{"compound": "Ti₅S₈", "space_group": "C2/m", "system": "(001) plane strained biaxially by +2.4%, remaining dimensions unchanged", "method": "GFN1-xTB (tight binding)", "remark": "doubtful: it relaxed to a cell whose proportions differ from the given one's by over 8%", "calculated bandgap energy [eV]": 0.00}
{"compound": "ordered Sn₀.₂Si₀.₃Ge₀.₅", "space_group": "I-4m2", "method": "rev-vdW-DF2", "E_f [eV atom⁻¹]": 0.09}
{"compound": "PbCdSeTe", "space_group": "R3m", "system": "-1.6% uniaxial strain along [0001]", "method": "AM05", "cell volume per atom [Å^3/atom]": 27.7}
{"compound": "PbSiAs₂", "space_group": "R3m", "method": "PBE+D3(BJ)", "ρ [g/cm3]": 5.692, "average nearest-neighbour interatomic distance [Å]": 2.461, "length of lattice vector a [Å]": 3.866, "unit-cell parameter c [Å]": 26.04, "⟨d_NN⟩ (Si site, 4-fold coordination) [Å]": 2.426}
{"compound": "siderite (FeCO3)", "space_group": "R-3c", "system": "+0.8% biaxial strain in the (0001) plane", "method": "DFT (PBE)", "calculated bandgap energy [eV]": 0.00}
{"compound": "Be₃ZnS₂Te₂", "space_group": "R3m", "method": "MACE-MPA-0 (machine-learned potential)", "elastic stiffness c44 [GPa]": 31.40}
{"compound": "Sr2TiSnO6", "space_group": "I4/m", "system": "-0.8% uniaxial strain along [001]", "method": "DFT (PBEsol)", "mean transverse strain ε_trans [%]": 0.244}
{"compound": "TlIn", "space_group": "Fd-3m", "method": "DFT (PBEsol)", "remark": "doubtful: it includes the strain energy of another functional's geometry", "configurational energy (R-3m ordering taken as zero) [meV atom⁻¹]": 0.176}